r²SCAN+rVV10 gives Ca3SbP in R3c an energy above hull of 39 meV/atom, a cohesive energy of 3.85 eV/atom, a density of 2.92 g/cm³ and a formation energy with spin-orbit coupling of -1.249 eV/atom. r2SCAN meta-GGA predicts that CaMnB4 in Cmmm has a nearest neighbours (B–B) of 1.71 Å, a nearest neighbours (Mn–B) of 2.23 Å and a nearest neighbours (Ca–B) of 2.61 Å. r2SCAN meta-GGA gives La2Pt4AgAl3 in P-4m2 a resistivity times mean free path along worst axis of 34.7 ×10⁻¹⁶ Ω m². r2SCAN meta-GGA predicts that Pd3Cu2Ag in P4/mmm has a unscreened plasma energy of free electrons of 6.39 eV, a least unscreened plasma energy over polarisations of 5.77 eV, a plasmonic quality −ε1/ε2 at 633 nm of 0.45, a sunlight absorbed by an opaque piece of 34 %, a daylight through a 10 nm film of 29 % and a width of hyperbolic range of 0.00 eV. r2SCAN meta-GGA predicts that Ti3Fe2Ga in P4/mmm has a net magnetic moment of 0.00 μB/atom. r2SCAN meta-GGA predicts that La3CoGa3Sn2 in P-62m has a plasma frequency of 2.48 eV, a rms Fermi velocity of 3.71 ×10⁵ m/s, a resistivity times mean free path of 32.2 ×10⁻¹⁶ Ω m², a lowest plasma frequency of 2.42 eV, a highest plasma frequency of 2.59 eV and a resistivity times mean free path along best axis of 28.3 ×10⁻¹⁶ Ω m². r2SCAN meta-GGA gives Hf4FeRu3 in Pmmm a plasma frequency of 3.63 eV, a rms Fermi velocity of 6.26 ×10⁵ m/s, a resistivity times mean free path of 24.2 ×10⁻¹⁶ Ω m², a lowest plasma frequency of 3.57 eV, a highest plasma frequency of 3.74 eV and a resistivity times mean free path along best axis of 22.5 ×10⁻¹⁶ Ω m². r2SCAN meta-GGA predicts that SrAg2 in P6/mmm has a daylight through a 10 nm film of 39 %, a width of hyperbolic range of 0.00 eV and a mean interband ε2 from 800 to 2500 nm of 17. r²SCAN+rVV10 gives Ba2SiTe2Se2 in P21/m a formation energy of -1.53 eV/atom. r²SCAN+rVV10 predicts that Ba3Ag2P4 in C2/m has a states at the Fermi level of 0.36 per eV per atom. r2SCAN meta-GGA gives YAu2In2 in Pmmn a unscreened plasma energy of free electrons of 4.36 eV, a least unscreened plasma energy over polarisations of 2.35 eV, a lowest plasmon of 11.61 eV, a plasmonic quality −ε1/ε2 at 633 nm of 0.25, a sunlight absorbed by an opaque piece of 36 % and a daylight through a 10 nm film of 20 %. r2SCAN meta-GGA gives Pt5Au in C2/m a states at the Fermi level of 1.42 per eV per atom.